Computed values

Task: estimate the r²SCAN result for monoclinic V2Ni8Ir (C2/m).
Answer: minimum V–Ni interatomic distance 2.40 Å and minimum Ni–Ir interatomic distance 2.50 Å

Q: What does r2SCAN+rVV10 give for C8H4F3N (P21/c)?
A: The minimum C–H interatomic distance is 1.08 Å, the minimum C–N interatomic distance is 1.16 Å, the minimum C–F interatomic distance is 1.35 Å and the shortest C–C distance is 1.38 Å.